{"formula": "PdRhY₂", "sg": "Fm3̄m, cubic", "xc": "DFT (r2SCAN)", "reflectance at 450 nm [%]": 36, "reflectance at 550 nm [%]": 45, "reflectance at 633 nm [%]": 54, "reflectance at 650 nm [%]": 55}
{"formula": "Bi₂CdEu", "sg": "I4/mmm, tetragonal", "case": "europium-151 Mössbauer spectra", "xc": "r²SCAN+rVV10", "Eu Mössbauer shift δ (w.r.t. EuF₃) [mm/s]": -11.0, "quadrupole coupling eQV_zz at the Eu site [mm/s]": 3.54, "Eu-site Vzz [×10²¹ V/m²]": 2.81, "Eu quadrupolar asymmetry parameter ηQ": 0.00}
{"formula": "Y3MgRh2", "sg": "P4/mmm", "xc": "DFT (r2SCAN)", "real part of the dielectric constant at a wavelength of 633 nm": -2.5, "imaginary part of the relative permittivity at 633 nm": 9.6}
{"formula": "Co₈HfY₃", "sg": "R3m, rhombohedral", "xc": "DFT (r2SCAN)", "Hf-site Vzz [×10²¹ V/m²]": 1.80, "Hf quadrupolar asymmetry parameter ηQ": 0.00, "magnitude of the Hf quadrupole coupling constant [MHz]": 146, "highest nuclear quadrupole resonance frequency of hafnium [MHz]": 31.4}
{"formula": "CoPdPt2", "sg": "R-3m", "xc": "DFT (r2SCAN)", "atomic volume [Å³ per atom]": 14.3}
{"formula": "Ag₅Ca₆Rh", "sg": "Cmmm, orthorhombic", "xc": "DFT (r2SCAN)", "width of the hyperbolic frequency range [eV]": 0.00, "average interband contribution to Im(ε) in the 800–2500 nm range": 21}
{"formula": "BaMn₂NP", "sg": "Cmcm, orthorhombic", "xc": "r²SCAN + SOC", "magnetocrystalline anisotropy constant [MJ/m³]": 0.53, "magnetic anisotropy energy (MAE) [meV per magnetic atom]": 0.15}
{"formula": "NaCm(CO₃)₂", "sg": "Pmc2₁, orthorhombic", "xc": "hybrid DFT (HSE06)", "theoretical bandgap [eV]": 6.27}
{"formula": "As₃Fe₂S", "sg": "Pm, monoclinic", "xc": "DFT (r2SCAN)", "slope of ln(magnetic moment) vs. ln(volume)": 4.77, "bulk modulus under hydrostatic loading [GPa]": 110}
{"formula": "Cr₉Fe₃O₁₉Sr", "sg": "P6₃/mmc, hexagonal", "xc": "r²SCAN+U shifted to the HSE06 gap", "ordinary refractive index at 589 nm": 2.65, "index of refraction for c-polarized light (589 nm)": 2.60}
{"formula": "O₁₂Pr₅Ta₂", "sg": "C2/m, monoclinic", "xc": "DFT (r2SCAN)", "electron effective mass me* along the b direction [m0]": 2.5, "me*[001] [m0]": 3.4}
{"formula": "Al₂HfSi", "sg": "Cmcm, orthorhombic", "xc": "DFT (r2SCAN)", "real part of the dielectric constant at a wavelength of 633 nm": -0.12, "imaginary part of the relative permittivity at 633 nm": 39}